DFT results

crystal	symmetry	functional	result
BiMo2O10	P21/m, monoclinic	r2SCAN+rVV10	net magnetization 0.064 T
MnZn2SrF8	I-4, tetragonal	r2SCAN+U	net magnetization 0.38 T
Co3Ir	P63/mmc	DFT (r2SCAN)	net magnetization 1.60 T; spin polarization at the Fermi level -59 %
Cu2Ti3SbP6O24	R3, rhombohedral	r2SCAN+U	net magnetization 0.026 T